Simulation summary

orthorhombic Mo1 Nb1 Se8 W2 (No. 25), -1.2% uniaxial strain along [001]
functional: rev-vdW-DF2
remark: doubtful: the average over energy may be far from the value at the Fermi level itself, and can even change the other way
average DOS within approximately ±0.4 eV of the Fermi level: 0.268 states/eV per atom

Zr3TiS8 (Amm2)
functional: optB88-vdW
calculated energy gap: 0.46 eV

trigonal Al2 As2 B1 Sb1 (No. 156)
functional: PET-OMat-S (machine-learned potential)
single-crystal elastic constant C44: 34.10 GPa

orthorhombic ordered W₀.₅Mo₀.₅Te₂ (No. 31)
functional: DFT-r2SCAN
average DOS within approximately ±0.4 eV of the Fermi level: 0.281 states/eV per atom